When Ba3Nb8H2O11 in I4/mmm is calculated with DFT (r2SCAN), the elastic shear modulus is 68 GPa and the elastic modulus is 169 GPa.
When Al3O3(PO4) in R3m, no. 160 is calculated with DFT (r2SCAN), the elastic shear modulus is 96 GPa.
We ran DFT (r2SCAN) on BiIn2O3F3 in P21/c, no. 14 and found that its elastic shear modulus is 43 GPa and its elastic modulus is 113 GPa.
We ran DFT (r2SCAN) on Ta2WAu in P4/nmm, no. 129 and found that its elastic shear modulus is 92 GPa and its elastic modulus is 244 GPa.
When DyY3S6 in P21/m, no. 11 is calculated with r2SCAN+rVV10, the elastic shear modulus is 47 GPa and the elastic modulus is 120 GPa.
We ran DFT (r2SCAN) on Fe3Pd in P4/mmm, no. 123 and found that its elastic shear modulus is 61 GPa and its elastic modulus is 163 GPa.
When Fe2Co3Al in P-3m1, no. 164 is calculated with DFT (r2SCAN), the elastic shear modulus is 123 GPa and the elastic modulus is 308 GPa.
When KPd2Ge in P63/mmc, no. 194 is calculated with DFT (r2SCAN), the elastic shear modulus is 16 GPa and the elastic modulus is 43 GPa.
When CoFeN in P4mm is calculated with DFT (r2SCAN), the elastic shear modulus is 93 GPa and the elastic modulus is 238 GPa.
When V7Ir in I4/mmm is calculated with DFT (r2SCAN), the elastic shear modulus is 71 GPa and the elastic modulus is 193 GPa.
When Ni13FeO14 in P-1 is calculated with r2SCAN+U, the elastic shear modulus is 102 GPa and the elastic modulus is 264 GPa.
When RbPt3In5Ga in P3m1, no. 156 is calculated with r2SCAN+rVV10, the elastic shear modulus is 21 GPa and the elastic modulus is 57 GPa.
We ran DFT (r2SCAN) on MgBeTe2 in Pna21, no. 33 and found that its elastic shear modulus is 23 GPa and its elastic modulus is 58 GPa.
When As2O3 (arsenic(III) oxide) in Pna21, no. 33 is calculated with DFT (r2SCAN), the elastic shear modulus is 8 GPa and the elastic modulus is 20 GPa. In the lab, As2O3 (amorphous) shows a shear modulus of 4.5 GPa and a Young's modulus of 11.9 GPa.
When Mg6B14O25(PO4)Cl in F23, no. 196 is calculated with DFT (r2SCAN), the elastic shear modulus is 92 GPa and the elastic modulus is 229 GPa.
When LiInSeS in Pna21, no. 33 is calculated with r2SCAN+rVV10, the elastic shear modulus is 16 GPa and the elastic modulus is 41 GPa.